First-principles data

formula; system; theory; remark; ΔEB(O 1s, initial state) with respect to the pristine-film O average [eV]; ΔEB(O 1s, initial state) with respect to the same site in the defect-free cell [eV]
a-InGaZnO4 (low density, 4.75 g/cc); "O atom (bonded to 2 In and 2 Zn; 3.27 Å from the defect) at an O vacancy holding one H (charge +1; as H on metal; the missing O was bonded to 3 In; nearest metals In at 2.0 Å, In at 2.2 Å, In at 2.3 Å, Ga at 3.2 Å and Zn at 3.6 Å)"; DFT (r2SCAN); "not checked against measurements; a learned potential made the glass; without the cell's charged background, about 0.2 eV higher per unit of positive charge; with the core hole its sign may differ"; 0.02; 0.14